| crystal | symmetry | case | functional | remark | result |
|---|---|---|---|---|---|
| NiSi | Pnma | interstitial B diffusion, at the highest saddle for diffusion within the (001) plane, B next to 2 Ni and 3 Si, host Si displaced off the lattice sites | DFT-r2SCAN | - | net Bader charge of boron -0.88 e; QTAIM atomic basin volume of B 10.2 Å³ |
| h-BN | - | pair made of a missing B atom and a Mg-on-B substitution ($\mathrm{v_{B}}$–$\mathrm{Mg_{B}}$), at the measured lattice, charge -2, atom: B with 4 N at 1.54 to 1.63 Å, 1.6 Å from the defect | DFT-r2SCAN | - | ground-state Bader charge of B 2.24 e; defect-induced change in the Bader charge on boron 0.02 e |
| Cl/Si(100)-(2×1) (1 ML, one Cl per dimer atom) | - | B atom (in BH3; bonded to 3 H, and to 2 Si of the surface) of reacted BH3 (inserted into a surface Si-Si bond), coverage 0.85 per nm² | r²SCAN on r²SCAN+rVV10 geometries | other products may be lower | ground-state Bader charge of B 0.61 e; Bader charge of B with the core hole (hole charge included) -1.01 e; adsorbate Bader electron gain in the core-hole state (overstates charge transfer) 0.63 |
| a-SiO$_2$ with OH coverage of 4.1 nm⁻² | - | B atom (in BHO; bonded to O, and to 2 O of the surface) of the adsorbed product of the step O-H* + O-B(OH)2* → (O)2B(OH)* + H2O (earlier: BCl3 binds at O-H and loses Cl as HCl, then H2O replaces the grafted group's Cl with OH, releasing HCl (twice)), coverage 0.69 per nm² | r²SCAN on r²SCAN+rVV10 geometries | one small patch, and a learned potential made the glass; the surface is metastable, as it has a lower form; the product may have lower forms | ground-state Bader charge of B 2.38 e; Bader charge of B with the core hole (hole charge included) 2.14 e; adsorbate Bader electron gain in the core-hole state (overstates charge transfer) 0.84 |